Calculated properties

When Ca6BiO8 in Fm-3m is calculated with DFT (r2SCAN), the E_form is -2.8 eV/atom.
We ran r2SCAN+U on monoclinic Sr2FePdO6 in C2/m, #12 and found that its E_form is -1.9 eV/atom.
We ran hybrid DFT (HSE06) on orthorhombic Zn2InSbN4 in Pmn2_1, #31 and found that its E_form is 0.1 eV/atom.
When Gd2ZnTiO6 in P21/c is calculated with r2SCAN+U, the E_form is -3.3 eV/atom.
We ran DFT (r2SCAN) on orthorhombic MnMoN2 in Pbcm, #57 and found that its E_form is -0.6 eV/atom.
We ran DFT (r2SCAN) on tetragonal TiVAl2 in P4/mmm, #123 and found that its E_form is -0.4 eV/atom.
When wurtzite CdO in P63mc is calculated with DFT (r2SCAN), the E_form is -1.2 eV/atom. In experiments on CdO (monteponite, Fm-3m), the formation enthalpy is -258.2 kJ/mol, or -1.338 eV/atom.
We ran DFT (r2SCAN) on monoclinic Zr4N3 in C2/m, #12 and found that its E_form is -1.7 eV/atom.
When Au3Cd in Pm-3m is calculated with DFT (r2SCAN), the E_form is -0.2 eV/atom.
When α-MoO3 in Pnma, #62 is calculated with r2SCAN+D4, the E_form is -2.1 eV/atom. In the lab, it shows a formation enthalpy of -745.2 kJ/mol (molybdite, 298 K).
We ran r2SCAN+rVV10 on monoclinic Hg2ZnSe3 in Cc, #9 and found that its E_form is -0.4 eV/atom.
When tetragonal Mg2ZnN2 in I4/mmm, #139 is calculated with DFT (r2SCAN), the E_form is -0.7 eV/atom.
When LiBa2Pd in P63/mmc is calculated with vdW-DF3-opt2, the E_form is -0.3 eV/atom.
We ran DFT (r2SCAN) on Zr2Rh3Pd3 in Pmmm and found that its E_form is -0.8 eV/atom.
When hexagonal K6PbSe4 in P6_3mc, #186 is calculated with r2SCAN+rVV10, the E_form is -1.2 eV/atom.
When BaZr6O13 in P-1 is calculated with r2SCANh, the E_form is -3.6 eV/atom.